Calculated properties

Sn4S4Se3Te in Pm, #6, neutral sulfur vacancy (V_S) (site 4 of 4), supercell size: 24 atoms by rVV10 → density of states within about 0.4 eV of the Fermi level 0.211 states/eV per atom
Cu4Nb4TaSi4 in I4/m, #87, iron atom occupying a copper lattice site (Fe_Cu), site fraction 1/8 by DFT-PBEsol → density of states within about 0.4 eV of the Fermi level 0.432 states/eV per atom, spin polarisation near the Fermi level -12.74 %, net spin moment of the cell 1.942 μB, largest spin moment on one atom 1.682 μB
NiY5Se4 in I4/m, #87, carbon atom occupying a selenium lattice site (C_Se), site fraction 1/12 by DFT-r2SCAN → density of states within about 0.4 eV of the Fermi level 0.593 states/eV per atom
AgCo4Ta in F-43m, #216 by DFT-r2SCAN → density of states within about 0.4 eV of the Fermi level 0.951 states/eV per atom, spin polarisation near the Fermi level -52.04 %, largest spin moment on one atom 1.728 μB
Al2GaPt4Y in R-3m, #166, neutral gallium vacancy (V_Ga), supercell size: 32 atoms by TM → density of states within about 0.4 eV of the Fermi level 0.344 states/eV per atom
Ag4Pd2Ba in I4/mmm, #139, neutral palladium vacancy (V_Pd), supercell size: 28 atoms by DFT-PBEsol → density of states within about 0.4 eV of the Fermi level 0.342 states/eV per atom
ZnHf4N2 in P21/m, #11, neutral zinc vacancy (V_Zn), supercell size: 28 atoms by DFT-r2SCAN → density of states within about 0.4 eV of the Fermi level 0.309 states/eV per atom
Sn6Pd4La in I-42m, #121 by DFT-r2SCAN → density of states within about 0.4 eV of the Fermi level 0.473 states/eV per atom